Calculated properties

In4Ga2As5Sb in P1, neutral As vacancy (site 1 of 5), 24-atom cell | DFT-r2SCAN | average outward breathing displacement of the defect's nearest neighbours -0.170 Å | maximum atomic displacement in the host lattice 0.832 Å
tetragonal BaYCuNiO5 in P4mm, neutral Cu vacancy, 36-atom cell, from the pure elements | DFT-PBEsol (remark: doubtful) | formation enthalpy 1.65 eV
Cu2Hg4Al2Te3Se5 in Pm | PET-OMat-S (machine-learned potential) | atomic volume 28.3 Å^3/atom
trigonal Ca3STe2(11-20) surface in P-3m1, 6.4 Å film | DFT-PBEsol | ionization energy 4.04 eV
trigonal MgCuAs(11-20) surface in P3m1, 6.2 Å film | DFT-r2SCAN | ionization energy 4.49 eV
CdSiSbAs in I212121 | DFT-HSE06 | theoretical band gap 0.89 eV
orthorhombic SrZn2O3 in Immm | DFT-HSE06 | theoretical widest band gap in the vicinity of the Fermi level 2.977 eV | theoretical ε(lowest unoccupied) − ε(highest occupied) 2.977 eV
rhombohedral Ge2STe in R3m, neutral Ge self-interstitial, 28-atom cell | vdW-DF-cx | theoretical ε(lowest unoccupied) − ε(highest occupied) 0.000 eV
Ta2WMo8 in C2/m | DFT-PBEsol | atomic volume 15.7 Å^3/atom
monoclinic Ba2Ir2BGe2 in C2/m, neutral B vacancy, 28-atom cell | DFT-r2SCAN | density of states within about 0.4 eV of the Fermi energy 0.334 states/eV per atom
Ir2Cu3Al3 in P3m1, neutral Cu vacancy (next to 4 Al, 3 Cu and 4 Ir), 32-atom cell, from the pure elements | DFT-PBEsol (remark: doubtful: a reported test of magnetic order or of stability may not show what is said of it) | formation enthalpy 0.28 eV
rhombohedral AuCrTe2(10-10) surface in R-3m, 4.6 Å film | PBEsol+DMFT | largest persistent d-electron local moment in the paramagnet 4.558 Bohr magnetons | largest instantaneous d-shell magnetic moment 4.612 Bohr magnetons
Ti3Nb2 in I4/mmm | DFT-PBEsol | formation energy from the elements 0.07 eV per atom
tetragonal WMn2Ga in P4/mmm | DFT-r2SCAN | magnetic moment 1.33 μ_B/atom
rhombohedral NiRhF6 in R-3, F-site O, 16.7% O | HLE17 | maximum local spin moment 1.659 Bohr magnetons
tetragonal RhGa3 in P4_2/mnm | r2SCAN+SOC | density of states within about 0.4 eV of the Fermi energy 0.218 states/eV per atom
hexagonal Ti4CrAlN2(11-20) surface in P-6m2, 4.4 Å film | DFT (LDA) | magnetic moment 0.00 μ_B/atom
orthorhombic V2O5 in Pmmn, O-site P (2-fold site), 1 in 20 | PBEsol+DMFT | largest persistent d-electron local moment in the paramagnet 0.233 Bohr magnetons | largest instantaneous d-shell magnetic moment 1.516 Bohr magnetons
tetragonal Rb2CdSnTe4 in I-42m, neutral Cd vacancy, 32-atom cell, from the pure elements | DFT-PBEsol | formation enthalpy 2.65 eV
rhombohedral Ba2Pt2Al in R-3m | DFT-HSE06 (remark: doubtful: it includes the strain energy of another functional's geometry) | formation energy from the elements -0.87 eV per atom
monoclinic CsSbF4(100) surface in C2, 7.5 Å film | SevenNet-0+D3(BJ) (machine-learned potential) | specific surface energy 0.20 J/m²
monoclinic Sn3Ge7Si2 in C2, neutral Ge vacancy (site 6 of 6), 36-atom cell | DFT-r2SCAN | density of states within about 0.4 eV of the Fermi energy 0.180 states/eV per atom
CuGePS in R3m, (11-20) surface, 5.6 Å film | HISS (remark: doubtful) | theoretical band gap 0.49 eV
orthorhombic Zn3Cd2S3Se2 in Immm | MS-B86bl | density of states within about 0.4 eV of the Fermi energy 0.189 states/eV per atom